Computed values

At the r²SCAN ΔSCF on r²SCAN+rVV10 geometries level, an O atom (bonded to C and Si, and to Hf of the surface; one of 2 alike) of intact adsorbed Si(OEt)4 on amorphous HfO2 bearing 6.7 OH groups per square nanometer (adsorption density 0.84 nm⁻²) (remark: its lab check passed, but had no case like this; one small patch, and a learned potential made the glass; a bond of the surface opens) shows an O 1s BE (vs. E_vac of the adsorbate-free surface, one-point calibration to experiment) of 537.27 eV, a ΔBE(O 1s) vs. the substrate peak of 2.92 eV, an initial-state part of BE(O 1s) − BE(substrate O 1s) of 1.93 eV and a ΔBE_final(O 1s) vs. substrate peak of 0.99 eV. At the HSE level, Co_Se point defect in suspended monolayer 2H-WSe2 (remark: such sites, shapes and spins missed their lab check) shows a spin magnetic moment per supercell, charge state +1 of 2 Bohr magnetons, a separation between the Co atom and its closest neighbour, W, for q = +1 of 2.63 angstrom, a Bader (QTAIM) charge of the Co atom, q = +1 of 0.26 e, a separation between the Co atom and its closest neighbour, W, for q = 0 of 2.54 angstrom, a Bader (QTAIM) charge of the Co atom, q = 0 of 0.19 e and a spin magnetic moment per supercell, charge state -1 of 2 Bohr magnetons. According to LAK on r²SCAN geometries, an O atom (bonded to 2 In and 1 Ga; to 2 In, 1 Ga and 1 Zn without the defect; 2.77 Å from the defect) at interstitial H (charge +1; as a hydroxyl; nearest metals Ga at 2.5 Å, In at 2.6 Å, In at 2.7 Å, In at 2.9 Å and Ga at 2.9 Å) in amorphous InGaZnO4 (remark: such values missed their lab check; a learned potential made the glass; includes a lasting rearrangement of the glass) has an electric quadrupole coupling constant C_Q of the O-17 nucleus of 4.04 MHz. According to GGA-PBEsol, Rh_2/(2×1)-O/Mo(110) (θ_O = 0.5 ML, O at 3-fold hollow sites) (most stable isomer identified, with any surface reaction) (remark: the same calculation in r2SCAN+rVV10 missed its lab check; may include a change of the surface itself; it reacts with the surface, and a lower structure may well be missing) has a per-atom dissociation energy of the supported cluster into isolated adatoms of 0.17 eV, an energy per metal atom referenced to the bulk phase of the metal of 0.89 eV and an average binding energy per atom of the supported cluster, free-atom reference (positive = bound) of 5.78 eV. At the ωB97M-V//r²SCAN+rVV10 level, the etch step *Ti + *OH + HCl(g) → *Ti-Cl + H2O(g) (HCl turning OH into H2O, with its Cl going to Ti; once the site has reacted with 1 HCl) on clean TiO2-terminated (001) surface of tetragonal SrTiO3 (1.21 nm² supercell) (remark: not checked against measurements; a barrierless path may exist; the barrier may be largely the molecule's release from another site) shows a forward activation barrier starting from the adsorbed reactant of 0.38 eV, a relative energy of the transition state, with the separated reactants as zero of -0.40 eV and a reverse barrier height referenced to the adsorbed products of 0.56 eV. At the ωB97M-V/SMD//B3LYP-D4 with no outer waters level, aqueous [Fe(C6H5O7)(OH)(H2O)2]⁻ (octahedral, sextet, ligand bound by 1 alcohol O and 2 carboxyl O, protonated at carboxyl O; ligand, in any protonation state: citrate) shows an E_HOMO of -9.494 eV, a lowest virtual orbital energy ε_L (possibly a diffuse state) of -0.483 eV, a gas-to-solution transfer energy (continuum solvent model) of -389.5 kJ/mol and a dipole moment about the center of mass of 20.02 D. According to PBE0-D3(BJ)/SMD//B3LYP-D4, OH⁻-mediated Ga–As bond scission in the GaAs model cluster Ga(OH)2(H2O)-AsH2 in water (4 additional explicit water molecules, 1 M etchant, hydrolysis) (remark: this method missed its lab check; rough, as its top isn't a saddle; the metal has fewer neighbors than in many solids, so may react far more easily than its film; the metal may hold too few waters; ωB97M-V's barriers on metals are below measured ones) has a free energy of activation ΔG_act (25 °C, max. rise from reactants or any prior minimum) of 83.1 kJ/mol and a lg(k/s⁻¹) per bond from Eyring theory at 25 °C and c(etchant) = 1 mol/L of -1.8. According to HSE06 ΔSCF on r²SCAN+rVV10 geometries, a Ga atom (in C2H6Ga; bonded to 2 C, and to F of the surface) of reacted GaMe3 (split into C2H6Ga (on F) and CH3 (on Al)) on am-Al2O3 with a surface F concentration of 7.2 at./nm² (adsorption density 0.90 nm⁻²) (remark: its lab check passed, but had no case like this; one small patch, and a learned potential made the glass; the surface is metastable, as it has a lower form; its calibration, in a metal, may not carry over; other products may be lower) has a Ga 2p3/2 BE (vs. E_vac of the adsorbate-free surface, one-point calibration to experiment) of 1125.63 eV.